Formula, Symmetry, Case, Functional, Remark, Result
TiMoSeTe3, C2/m, -, rVV10, -, electronic DOS in a window of about ±0.4 eV centered on the Fermi energy 0.713 states/eV per atom
1T-TaS2, -, "Pb substituting for Ta, 25% Pb substitution", v2-sregTM, -, electronic DOS in a window of about ±0.4 eV centered on the Fermi energy 0.304 states/eV per atom
Sc4RuPd3, P4/mmm, "Fe substituting for Ru, site fraction 1/4", HSE06 hybrid DFT, -, electronic DOS in a window of about ±0.4 eV centered on the Fermi energy 0.407 states/eV per atom
BaCuAlSi2, I-4m2, "As substituting for Si, 1 in 10", OFR2, -, electronic DOS in a window of about ±0.4 eV centered on the Fermi energy 0.326 states/eV per atom
TaNbWCo9, Amm2, -, HSE06 hybrid DFT, -, electronic DOS in a window of about ±0.4 eV centered on the Fermi energy 0.483 states/eV per atom
Mg6PtGa2, P31m, "Pb substituting for Mg (13-fold site), site fraction 1/36", optPBE-vdW, -, electronic DOS in a window of about ±0.4 eV centered on the Fermi energy 0.360 states/eV per atom
Zr2MoB6, P6/mmm, "Ti substituting for Zr, site fraction 1/12", GGA-PBEsol, -, electronic DOS in a window of about ±0.4 eV centered on the Fermi energy 0.356 states/eV per atom; degree of spin polarisation around EF 3.26 %
V2RhGa, I4/mmm, "In substituting for Ga, site fraction 1/8", HSE06 hybrid DFT, -, electronic DOS in a window of about ±0.4 eV centered on the Fermi energy 0.409 states/eV per atom
TaSn4Se10, P-3m1, "Nb substituting for Sn (site 2 of 2), site fraction 1/12", DFT-LDA, -, electronic DOS in a window of about ±0.4 eV centered on the Fermi energy 0.241 states/eV per atom
SrMg4Ga2, Cmmm, "neutral interstitial B atom, 42-atom host supercell", GGA-PBEsol, -, electronic DOS in a window of about ±0.4 eV centered on the Fermi energy 0.404 states/eV per atom
Pt2AgS4, I4_1/amd, -, HSE06 hybrid DFT, -, electronic DOS in a window of about ±0.4 eV centered on the Fermi energy 0.476 states/eV per atom
Ba3Zn4Si4, Immm, "neutral antisite Si on the Zn sublattice (4-fold site), 33-atom host supercell", optPBE-vdW, -, electronic DOS in a window of about ±0.4 eV centered on the Fermi energy 0.375 states/eV per atom
V2HfTa2C5, R3m, "N substituting for C (next to 3 Hf and 3 Ta), site fraction 1/20", DFT-LDA, -, electronic DOS in a window of about ±0.4 eV centered on the Fermi energy 0.403 states/eV per atom
Ni3Au2CuSn6, P-31m, "neutral Au interstitial, 36-atom cell", r2SCAN meta-GGA, -, electronic DOS in a window of about ±0.4 eV centered on the Fermi energy 0.394 states/eV per atom
Ti8C2N3, C2/m, "neutral vacant Ti site (next to 1 C and 3 N), 26-atom host supercell", DFT-LDA, -, electronic DOS in a window of about ±0.4 eV centered on the Fermi energy 0.500 states/eV per atom
Ti3VC2P2, P3m1, "neutral antisite vanadium on the Ti sublattice (site 3 of 3), 32-atom host supercell", SCAN+rVV10, -, electronic DOS in a window of about ±0.4 eV centered on the Fermi energy 0.413 states/eV per atom
Pt4PdCu4, I4/mmm, "neutral vacant Cu site, 27-atom host supercell", HSE06 hybrid DFT, -, electronic DOS in a window of about ±0.4 eV centered on the Fermi energy 0.496 states/eV per atom
Ti5Zn4Ga, P4/mmm, -, GGA-PBEsol, -, electronic DOS in a window of about ±0.4 eV centered on the Fermi energy 0.937 states/eV per atom
Ag, -, -, DFT-LDA, doubtful, electronic DOS in a window of about ±0.4 eV centered on the Fermi energy 0.286 states/eV per atom
Zr3SnTe8, P6_3mc, "neutral vacant Te site (site 4 of 4), 24-atom host supercell", r2SCAN meta-GGA, -, electronic DOS in a window of about ±0.4 eV centered on the Fermi energy 0.318 states/eV per atom
InAlTe3, R3m, "Ge substituting for Al, site fraction 1/7", HSEsol, -, electronic DOS in a window of about ±0.4 eV centered on the Fermi energy 0.242 states/eV per atom
L12 AuCu3, Pm-3m, "Ga substituting for Au, 1 in 8", OFR2, -, electronic DOS in a window of about ±0.4 eV centered on the Fermi energy 0.308 states/eV per atom
Mg2MnAu9, P4/mmm, "neutral vacant Au site (site 4 of 4), 24-atom host supercell", r2SCAN meta-GGA, -, electronic DOS in a window of about ±0.4 eV centered on the Fermi energy 0.297 states/eV per atom; degree of spin polarisation around EF -9.54 %; M_tot per cell 9.42 Bohr magnetons; largest single-site spin moment (m_max) 4.513 Bohr magnetons
IrNi5, Amm2, "neutral Ni vacancy (site 3 of 5), 36-atom cell", GGA-PBEsol, -, electronic DOS in a window of about ±0.4 eV centered on the Fermi energy 1.603 states/eV per atom; degree of spin polarisation around EF -43.76 %; M_tot per cell 20.59 Bohr magnetons; largest single-site spin moment (m_max) 0.816 Bohr magnetons
SrAu2Ag2, I4/mmm, "Li substituting for Ag, site fraction 1/10", r2SCAN meta-GGA, -, electronic DOS in a window of about ±0.4 eV centered on the Fermi energy 0.323 states/eV per atom
NiAs-type TiSe, P6_3/mmc, "Nb substituting for Ti, site fraction 1/18", AM05, -, electronic DOS in a window of about ±0.4 eV centered on the Fermi energy 0.699 states/eV per atom
PtPd2Cu9, P4/mmm, "neutral Pt vacancy, 48-atom cell", r2SCAN meta-GGA, -, electronic DOS in a window of about ±0.4 eV centered on the Fermi energy 0.355 states/eV per atom
Ti5Si, Cmmm, "Mo substituting for Ti (site 1 of 3), site fraction 1/30", r2SCAN meta-GGA, -, electronic DOS in a window of about ±0.4 eV centered on the Fermi energy 1.206 states/eV per atom
Zr3Co2Zn, P4/mmm, "neutral Co-on-Zr antisite (next to 8 Co and 6 Zr), 24-atom cell", GGA-PBEsol, -, electronic DOS in a window of about ±0.4 eV centered on the Fermi energy 0.929 states/eV per atom; degree of spin polarisation around EF 6.70 %; M_tot per cell 0.241 Bohr magnetons; largest single-site spin moment (m_max) 0.898 Bohr magnetons
Sr3Nb4O12, Im-3, -, HSEsol, -, electronic DOS in a window of about ±0.4 eV centered on the Fermi energy 0.141 states/eV per atom
Sr2IrZn7, P-4m2, -, GGA-PBEsol, -, electronic DOS in a window of about ±0.4 eV centered on the Fermi energy 0.459 states/eV per atom
MgHfZn2, Fm-3m, "Cu substituting for Mg, site fraction 1/8", HSE06 hybrid DFT, -, electronic DOS in a window of about ±0.4 eV centered on the Fermi energy 0.257 states/eV per atom